DFT results

Formula; Case; Functional; Remark; Result
gaseous SnOBr2; name: dibromooxotin; CCSD(T)//ωB97X-D3(BJ); not checked against measurements; "vertical ionization energy 10.15 eV; AIE 9.70 eV; E(neutral) − E(anion) with both at the neutral equilibrium geometry 1.70 eV; adiabatic electron affinity (AEA) 2.92 eV; vertical electron detachment energy of the anion 3.98 eV"
gaseous TiF2(NH2); name: amidodifluorotitanium; ωB97M-V//ωB97X-D3(BJ); not checked against measurements; "vertical ionization energy 8.49 eV; AIE 8.22 eV; E(neutral) − E(anion) with both at the neutral equilibrium geometry 0.38 eV"
gaseous NbFCl2; name: dichlorofluoroniobium; CCSD(T)//ωB97X-D3(BJ); not checked against measurements; "vertical ionization energy 8.38 eV; AIE 8.18 eV; E(neutral) − E(anion) with both at the neutral equilibrium geometry 1.29 eV; adiabatic electron affinity (AEA) 1.71 eV; vertical electron detachment energy of the anion 2.12 eV"
gaseous HfMe2; name: dimethylhafnium; ωB97M-V//ωB97X-D3(BJ); "not checked against measurements; the spin-orbit correction may lower a closed shell slightly too much"; "vertical ionization energy 6.67 eV; AIE 6.45 eV; E(neutral) − E(anion) with both at the neutral equilibrium geometry 0.25 eV; adiabatic electron affinity (AEA) 0.32 eV"
gaseous SnMe3Cl; name: chlorotrimethyltin; PBE0-D3(BJ)//ωB97X-D3(BJ); not checked against measurements; "vertical ionization energy 9.66 eV; AIE 9.00 eV; adiabatic electron affinity (AEA) 0.16 eV; vertical electron detachment energy of the anion 1.87 eV"
gaseous TaO(OMe); name: methoxooxotantalum; ωB97M-V//ωB97X-D3(BJ); "not checked against measurements; spin-contaminated"; "vertical ionization energy 7.48 eV; AIE 7.35 eV; E(neutral) − E(anion) with both at the neutral equilibrium geometry 0.82 eV; adiabatic electron affinity (AEA) 1.08 eV; vertical electron detachment energy of the anion 1.40 eV"
gaseous GeH2Ph; name: dihydrido(phenyl)germanium; ωB97M-V//ωB97X-D3(BJ); not checked against measurements; "vertical ionization energy 7.53 eV; AIE 6.77 eV; E(neutral) − E(anion) with both at the neutral equilibrium geometry 1.11 eV; adiabatic electron affinity (AEA) 1.75 eV; vertical electron detachment energy of the anion 2.24 eV"
gaseous BaH2; name: barium dihydride; PBE0-D3(BJ)//ωB97X-D3(BJ); not checked against measurements; "vertical ionization energy 7.21 eV; adiabatic IP (cation undergoes rearrangement) 5.28 eV; E(neutral) − E(anion) with both at the neutral equilibrium geometry 0.59 eV; adiabatic electron affinity (AEA) 0.64 eV; vertical electron detachment energy of the anion 0.68 eV"
gaseous CrO2I2; name: diiododioxochromium; r²SCAN-D4//ωB97X-D3(BJ); "not checked against measurements; the double hybrid and the other functionals disagree"; "vertical ionization energy 9.57 eV; adiabatic IP (cation undergoes rearrangement) 10.10 eV; adiabatic electron affinity (AEA) 3.58 eV"
gaseous SiH3(CH2SiMe3); name: (trimethylsilylmethyl)silane; ωB97M-V//ωB97X-D3(BJ); not checked against measurements; "vertical ionization energy 10.17 eV; AIE 9.21 eV"
gaseous CHFCl; name: chlorofluoromethyl radical; B2GP-PLYP-D3(BJ)//ωB97X-D3(BJ); not checked against measurements; "vertical ionization energy 9.24 eV; E(neutral) − E(anion) with both at the neutral equilibrium geometry -0.05 eV; vertical electron detachment energy of the anion 2.25 eV"
gaseous BrF4; name: bromine tetrafluoride; B2GP-PLYP-D3(BJ)//ωB97X-D3(BJ); not checked against measurements; "vertical ionization energy 12.34 eV; AIE 10.90 eV; E(neutral) − E(anion) with both at the neutral equilibrium geometry 4.04 eV; adiabatic electron affinity (AEA) 5.45 eV; vertical electron detachment energy of the anion 5.82 eV"